Cd2Zn2TeSe3 (space group R3m)
functional: Stillinger-Weber (force field)
remark: doubtful: the cell and its end members may not have kept one structure
energy of mixing ΔE_mix (reference states: CdZnSe₂ and CdZnTe₂, both in space group R3m): -3.749 meV atom⁻¹

CdZnTeSe (space group R3m, rhombohedral)
functional: DFT (LDA)
remark: doubtful: the cell and its end members may not have kept one structure
energy of mixing ΔE_mix (reference states: CdZnSe₂ and CdZnTe₂, both in space group R3m): -6.332 meV atom⁻¹